Simulation summary

Crystal & Space group & System & Theory & Remark & Result \\
\hline
amorphous SiO2 with 4.1 OH per nm² & - & etch step (*O)3SiF + FNO(g) → (*O)2SiF2 + *ONO (FNO breaking the Si-O back bond), at the Si that starts bonded to F at 1.58, O at 1.60, O at 1.61 and O at 1.63 Å, whose 1.60 Å bond breaks, 1.45 nm² cell & HSE06-D3(BJ)//r²SCAN+rVV10 with a ωB97M-V cluster correction & r2SCAN+rVV10 missed its lab check on barriers; a lower path may exist; one patch of a glass that a learned potential made; one site of one small amorphous model; the reference surface relaxed to a lower form; the surface is metastable, as it has a lower form & reaction barrier measured from the adsorbed initial state 0.49 eV; ΔE‡ measured from the separated reactants 0.12 eV; backward activation energy E$_a$,b 0.01 eV; E$_a$,overall (largest value of later-state energy minus earlier-state energy) 0.50 eV \\
CH$_3$CH(CH$_3$)N* → CH$_3$C(CH$_3$)N* + H* on the Al-terminated θ-CuAl$_2$(001) surface & - & - & harmonic transition-state theory on optB88-vdW//rev-vdW-DF2 & the same calculation in rev-vdW-DF2 missed its lab check on barriers & log10(k$_f$/s⁻¹) at 200 °C 3.5; log10(k$_f$/s⁻¹) at 300 °C 5.1; log10(k$_f$/s⁻¹) at 400 °C 6.3; log10 of the reverse rate coefficient in s⁻¹ per surface site at 300 °C, for unit coverages of the reacting species 10.9 \\
solid Ga(acac)(Me)2 & - & hypothetical molecular crystal, P$\bar{1}$, primitive cell containing 2 f.u., structure prototype: the In analog & rev-vdW-DF2 & this method missed its lab check on differences between like compounds; melting and decomposition are ignored; this method overstates metal-organics' vapor pressures, on average over tenfold; this functional's sublimation energies depend on the pseudopotentials & log10 of the vapor pressure in Pa at -50 °C -1.0; log10 of the vapor pressure in Pa at 0 °C 2.2; log10 of the vapor pressure in Pa at 25 °C 3.4; log10 of the vapor pressure in Pa at 50 °C 4.4; sublimation temperature T$_{sub}$ at a vapour pressure of 1 mmHg 271 K \\
reaction Ru(CH3)(Cp)* → Ru(CH3)* + (Cp)* on Ru(0001) & - & - & harmonic transition-state theory on optB88-vdW//rev-vdW-DF2 & the same calculation in rev-vdW-DF2 missed its lab check on barriers; DFT didn't follow the whole path & log10(k$_f$/s⁻¹) at 200 °C 9.0; log10(k$_f$/s⁻¹) at 300 °C 9.7; log10(k$_f$/s⁻¹) at 400 °C 10.2; log10 of the reverse rate coefficient in s⁻¹ per surface site at 300 °C, for unit coverages of the reacting species 4.8 \\
calcium–platinum neutral-atom pair in isolation & - & zero of energy at infinitely separated atoms, lowest electronic state obtained & scalar-relativistic Hartree-Fock & not checked against measurements & pair potential V(r) at r = 0.3 Å 8891.0 eV; pair potential V(r) at r = 0.35 Å 5969.7 eV; pair potential V(r) at r = 0.4 Å 4113.2 eV; pair potential V(r) at r = 0.45 Å 2900.4 eV; pair potential V(r) at r = 0.5 Å 2097.4 eV; pair potential V(r) at r = 0.6 Å 1171.9 eV \\
elementary step *SiH$_2$SiH$_2$ → 2 *SiH$_2$ on the Ru/Si-terminated (110) facet of CsCl-structured RuSi & - & - & harmonic transition-state theory on rev-vdW-DF2 & this method missed its lab check on barriers; a bond is so stretched that an adsorbate may be little more than its pieces & log10(k$_f$/s⁻¹) at 200 °C 5.4; log10(k$_f$/s⁻¹) at 300 °C 6.6; log10(k$_f$/s⁻¹) at 400 °C 7.5 \\
initially bare Cu(111), after adsorbing 6.1 Br per nm² & - & removal of one surface atom as CuBr2(g), 0.66 nm² cell & rev-vdW-DF2//r²SCAN+rVV10 & not checked against measurements; an upper bound & minimum removal energy over the sites sampled, any ligands coming from the surface 4.55 eV \\
Ge(111) surface with each topmost Ge atom bonded to one H atom & - & etch step (*Ge)3GeH + CF2(g) → (*Ge)2GeH-CF2-*Ge (CF2 inserting into the Ge-Ge back bond), 1.25 nm² surface cell & HSE06-D3(BJ)//r²SCAN+rVV10 & its k-points omit Γ, so the gap may be too wide & calculated electronic band gap of the thin slab prior to the step, with surface states included 1.82 eV; vacuum-aligned HOMO level of the starting slab -4.86 eV; lowest unoccupied level of the slab relative to the vacuum level before reaction -3.04 eV; calculated band gap of the thin slab at the transition state, including surface states 1.55 eV; calculated E$_g$ of the thin slab with adsorbed products, surface states included 1.90 eV \\
Hf2Co & Fd-3m & r2SCAN structure & LAK + Boltzmann transport with a constant mean free path & not checked against measurements & [ρ(B) − ρ(0)]/ρ(0) (orbital, B ⊥ J, mean of three axes, Bλ = 100 T nm) 1.9 %; [ρ(B) − ρ(0)]/ρ(0) (orbital, B ⊥ J, mean of three axes, Bλ = 1000 T nm) 49 %; longitudinal Lorentz-force magnetoresistance Δρ/ρ$_0$ (three-axis mean, B × mean free path = 100 T nm) 0.32 %; longitudinal Lorentz-force magnetoresistance Δρ/ρ$_0$ (three-axis mean, B × mean free path = 1000 T nm) 3.5 % \\
(111) CaF$_2$ & - & ligand transfer F* + Si(CH3)4 → CH3* + SiF(CH3)3, which hands CH3 to a top Ca atom (originally bonded to 7 F), 1.52 nm² surface cell & r²SCAN+rVV10 & - & r(C-Ca) at the TS, bond formed 2.83 Å; r(Si-F) at the TS, bond formed 1.70 Å; Si-C separation at the saddle point (bond broken in the reaction) 2.45 Å; length of the shortest of 3 scissile F-Ca bonds in the transition-state geometry 2.33 Å; F–Ca separation at the saddle point (longest of 3 bonds broken in the reaction) 4.71 Å; ω$_{imag}$ at the TS, lower bound on its absolute value 538 cm^-1 \\
potassium–lutetium neutral-atom pair in isolation & - & lowest state found, E$_{int}$/V$_{nn}$, with V$_{nn}$ the nuclear repulsion energy & scalar-relativistic r²SCAN & not checked against measurements & screening function at an interatomic distance of 1.3 Å 0.00289; screening function at an interatomic distance of 1.4 Å 0.00219; screening function at an interatomic distance of 1.5 Å 0.00166; screening function at an interatomic distance of 1.6 Å 0.00126; screening function at an interatomic distance of 1.8 Å 0.000739; screening function at an interatomic distance of 2 Å 0.000434 \\
hydrogen-passivated Si$_{0.5}$Ge$_{0.5}$(100)-(2×1) surface with a single H on every dimer atom & - & reaction SiH4 → SiH3* + H* (opening one of the surface's Si-Ge bonds), 1.22 nm² supercell & rev-vdW-DF2//r²SCAN+rVV10 & r2SCAN+rVV10 missed its lab check on barriers; one random arrangement of the alloy & energy barrier with respect to the adsorbed state 1.93 eV; transition-state energy referenced to the reactants at infinite separation 1.73 eV \\
F-terminated Si(111) with one F per top-layer Si atom & - & etch step (*Si)SiF3 + F(g) → *Si• + SiF4(g) (F• breaking the last Si-Si back bond; once the site has reacted with 2 F2), 1.15 nm² surface cell & r²SCAN+rVV10 & an adsorbed atom starts beneath the surface & ΔZPE of reaction (separated reactants → separated products) 0.05 eV \\
F at an interstitial site in amorphous In-Ga-Zn oxide (In:Ga:Zn = 3:1:2 at. ratio) & - & at a site where it rests at charge -1 as a fluoride ion, with F bonded to Ga at 2.06 Å, In at 2.07 Å, Zn at 2.35 Å, Fermi level at the conduction band minimum, against ½F2 & HSE06 (relaxed in HSE06) & a learned potential made the glass; not checked against measurements; one site in one model & defect formation energy, q = -1 -2.78 eV \\
unsupported w-AlN(0001) film (P6_3mc, 6 cation layers) & - & 2×2 supercell, 2 Cl⁻ adsorbed on the positive surface and as many H⁺ on the negative surface per 33 Å² cell & r²SCAN+rVV10 & not checked against measurements; sensitive to the arrangement of H; the k-mesh can miss a band edge & electron affinity from the bulk CBM at the positive polar surface 1.35 eV; bulk-referenced electron affinity (negative polarization face) 2.44 eV \\
surface-bound SiH$_3$N(C(CH$_3$)(NCH(CH$_3$)$_2$))(CH(CH$_3$)$_2$) on the Co(0001) slab & - & - & optB88-vdW//rev-vdW-DF2 & the same calculation in rev-vdW-DF2 missed its lab check on binding energies; some starts fell apart, so it may be short-lived & G$_{ads}$ (harmonic), 10 Pa, 200 °C 0.62 eV; G$_{ads}$ (harmonic), 10 Pa, 300 °C 0.90 eV; G$_{ads}$ (harmonic), 10 Pa, 400 °C 1.17 eV \\
Al(CH$_3$CH(CH$_2$)CH$_3$)2Cl surface species on the (Al,Ni)-terminated NiAl(110) facet & - & - & rev-vdW-DF2 & this method missed its lab check on binding energies & G$_{ads}$ (harmonic), 10 Pa, 200 °C -0.13 eV; G$_{ads}$ (harmonic), 10 Pa, 300 °C 0.16 eV; G$_{ads}$ (harmonic), 10 Pa, 400 °C 0.46 eV \\
SiO2 on Si(001) under 1.5% biaxial tension & - & O atom (bonded to 2 Si at 1.62 to 1.69 Å with an angle of 120°; 3.3 Å from the defect's centre; 0.5 Å into the Si from the interface) at a Si dangling bond (backed by three Si, a model of the Pb1 centre) (charge +1; 1.4 Å into the Si from the interface) in a stack & r²SCAN ΔSCF on HSE06 geometries & atoms' shifts narrowly missed their lab check; one small model of the interface & O 1s CLS vs. the same atom with the defect absent 0.39 eV \\
amorphous In-Zn-O with In:Zn = 2:1 & - & O atom (bonded to 3 In and 1 Zn; 3.03 Å from the defect) (the lower in coupling of 2 such) at interstitial H (charge -1; as H on metal; nearest metals Zn at 1.7 Å, In at 1.8 Å, Zn at 3.0 Å, In at 3.2 Å and In at 3.3 Å) & DFT-r2SCAN & such values missed their lab check; a learned potential made the glass; usually not the lowest form at this charge & nuclear quadrupole coupling constant C_Q of ¹⁷O 2.72 MHz; quadrupolar asymmetry parameter η$_Q$ 0.87 \\
Al-substituted polar orthorhombic HfO$_2$ with Al on 6.25% of cation sites, having compensating vacancies on 1.56% and uncompensated vacancies on 3.12% of its O sites & - & zero external stress, random alloy modelled by one Hf$_{30}$Al$_2$O$_{61}$ SQS & r²SCAN+rVV10 & - & average Bader charge per Al atom 2.59 e; average Bader charge per Hf atom 2.64 e; average Bader charge per O atom -1.39 e \\
In$_2$O$_3$ (cubic, Ia-3) with a substitutional Sn content of 4.8×10²⁰/cm³ (1.56% of In lattice sites) & - & periodically repeated neutral dopants, site with 6 O neighbors and point symmetry -3, r2SCAN lattice constants of the pristine host, no SOC & DFT-r2SCAN & not checked against measurements; another form is close in energy, and other methods may prefer it & Fermi level relative to the conduction band minimum in the rigid-band model of the undoped host with the same number of electrons 0.845 eV; DOS(E$_F$) of the pristine host under equivalent rigid-band electron doping 1.1e+21 per eV per cm³ \\
reaction of HF with B(OH)$_2$(NHSiH$_3$) in water to give SiH$_3$(NH$_2$) and BF(OH)$_2$ & - & solutes in molecular (undissociated) form, 1 M in pure water, implicit solvation only & ωB97M-V/C-PCM//B3LYP-D4 & ωB97M-V favors borates' fluorination far too much, to judge by measurements & G(products) − G(reactants) at 25 °C -41.1 kJ mol⁻¹ \\
adsorbed Au atom (Au_ad) on free-standing monolayer 1T-SnSe$_2$ & - & - & DFT-HSE06 & such values missed their lab check & trap level E$_t$ − E$_v$ (+/0) 1.07 eV; trap depth E$_c$ − E$_t$ (+/0) 0.45 eV; charge-state transition energy E(+1/0) on the absolute vacuum scale -5.50 eV \\
N vacancy near the SiO$_2$/GaN interface, polar faces of GaN & - & interface 1 (SiO$_2$ on Ga-polar GaN(0001)), 1.3 Å into the GaN & DFT-r2SCAN & one site in one model; shallow levels aren't counted; the defect moves or rebonds away from this site; includes a wider rearrangement of the stack; its rebonding leaves an atom further out short of a bond & equilibrium charge state with E$_F$ = E$_{VBM}$ of GaN 3 e; equilibrium charge state with E$_F$ at the conduction band edge of GaN 0.00 e \\
BN (boron nitride) & P6$_3$mc & cubic stacking inclusion, four layers thick, on (0001), both interfaces combined, period 55 Å & TASK on r²SCAN geometries & not checked against measurements & calculated band-gap shrinkage 0.538 eV; VBM shift relative to the perfect crystal 0.024 eV; E$_{CBM}$ − E$_{CBM}$(perfect crystal) -0.514 eV \\
aqueous silicon–silicon bond oxidation in the Si(SiH$_3$)(OH)$_2$–SiH$_3$ cluster model of Si with peracetic acid as the oxidizer & - & alternative path (not the lowest found) via multi-step oxidation, 3 extra explicit waters, 1 M etchant & LC-ωPBE-D3(BJ)/SMD//B3LYP-D4 & this method missed its lab check; rough, as a constrained structure stands in for a saddle & Gibbs free energy barrier at 25 °C (largest rise from the reactants or any preceding minimum) 95.6 kJ mol⁻¹ \\
gaseous GeH3Me & - & name: methylgermane & binary-encounter-Bethe (BEB) theory on Hartree-Fock orbitals with an ωB97M-V threshold & not checked against measurements & total electron-impact ionization cross section Q$_{ion}$(12 eV) 0.0873 Å²; total electron-impact ionization cross section Q$_{ion}$(15 eV) 1.02 Å²; total electron-impact ionization cross section Q$_{ion}$(20 eV) 2.93 Å²; total electron-impact ionization cross section Q$_{ion}$(30 eV) 5.56 Å²; total electron-impact ionization cross section Q$_{ion}$(50 eV) 7.36 Å²; total electron-impact ionization cross section Q$_{ion}$(70 eV) 7.55 Å² \\
a Si dangling bond (backed by two N and one O) near the interface of Si4O5N2 on Si(001) & - & 4.1 Å into the amorphous Si4O5N2 from interface 1, total charge 0, reaction: Si-H + HF → Si-F + H2 & r²SCAN+rVV10 & one path at one site in one model; an end point may not be fully relaxed; the products have a lower arrangement; not checked against measurements & product-state energy referenced to the isolated neutral passivated defect and gaseous HF -1.38 eV \\
vanadium–bismuth neutral-atom pair in isolation & - & energetically most favorable electronic state identified & scalar-relativistic r²SCAN & - & energy gap between the two lowest electronic configurations found at 1.4 Å 0.09 eV; energy gap between the two lowest electronic configurations found at 1.5 Å 0.47 eV; energy gap between the two lowest electronic configurations found at 1.8 Å 0.29 eV; energy gap between the two lowest electronic configurations found at 2 Å 0.31 eV; energy gap between the two lowest electronic configurations found at 2.2 Å 0.66 eV; energy gap between the two lowest electronic configurations found at 2.4 Å 0.54 eV \\
gas-phase reaction Fe(CO)4(CNMe) → Fe(CO)4 + CNMe & - & CNMe: methyl isocyanide & a collision-limit estimate on ωB97M(2)//PBE0-D3(BJ) & not checked against measurements; far from the other functionals; a ground state's spin is unsure & log10 of the upper limit to the high-pressure-limit rate constant (s⁻¹) at 200 °C -12.0; log10 of the upper limit to the high-pressure-limit rate constant (s⁻¹) at 300 °C -6.6; log10 of the upper limit to the high-pressure-limit rate constant (s⁻¹) at 400 °C -2.8 \\
calcium–tantalum neutral-atom pair in isolation & - & lowest state found, impact parameter b = 0, vs. E$_{cm}$ & scalar-relativistic CCSD(T) & not checked against measurements; lacks spin-orbit coupling, which matters here & classical turning point at 3 eV 1.956 Å; classical turning point at 10 eV 1.642 Å; classical turning point at 30 eV 1.374 Å; classical turning point at 100 eV 1.081 Å \\
the aqueous cleavage of the Si-N bond of Si(NH2)3-NHSiH3 (a cluster model of silicon nitride) by water (helped by H2PO4⁻) & - & 3 further explicit waters, etchant at 1 mol/L, associative path & ωB97M-V/SMD//B3LYP-D4 & this method missed its lab check; another path, with a much lower barrier, may be taken instead; ωB97M-V's Si-N barriers are far below those from measured etch rates & Gibbs free energy barrier at 25 °C (largest rise from the reactants or any preceding minimum) 35.8 kJ mol⁻¹; log10(k$_{Eyring}$/s⁻¹) per bond at 25 °C with 1 mol/L etchant 6.5; log10 of the bimolecular Eyring rate constant per bond (L mol⁻¹ s⁻¹, 25 °C, dilute limit) 6.5 \\